MnFe2Ge2 (Pmma) by DFT (r2SCAN) => net magnetic moment μ 0.00 μB/atom
hexagonal gallium(II) telluride (P63/mmc) by optB86b-vdW => net magnetic moment μ 0.00 μB/atom
AlP3O9 (aluminium metaphosphate) (P-6c2) by DFT (r2SCAN) => net magnetic moment μ 0.00 μB/atom
Sc2FeGa (Fm-3m) by DFT (r2SCAN) => net magnetic moment μ 0.00 μB/atom
BeIr2AcB (Fdd2) by DFT-PBE => net magnetic moment μ 0.00 μB/atom
RbAsCl6 (R-3m) by r2SCAN+rVV10 => net magnetic moment μ 0.00 μB/atom
CaSiAs2 (I-42d) by r2SCANh => net magnetic moment μ 0.00 μB/atom
Ba2VSi2O7Te (Pba2) by r2SCAN+U => net magnetic moment μ 0.00 μB/atom
Mn3Ge (Pm-3n) by DFT (r2SCAN) (remark: the magnetic order is undecided) => net magnetic moment μ 0.00 μB/atom; vs lab value: Mn3Ge (D0_22, I4/mmm): saturation moment per atom 0.23 μB (298 K, composition Mn3.4Ge)
Cs4MgBi2 (R-3m) by DFT (r2SCAN) => net magnetic moment μ 0.00 μB/atom
Na2H(OH) (Pmn21) by DFT-PBE => net magnetic moment μ 0.00 μB/atom
Zn3Ba2As2O2 (I4/mmm) by r2SCAN+rVV10 => net magnetic moment μ 0.00 μB/atom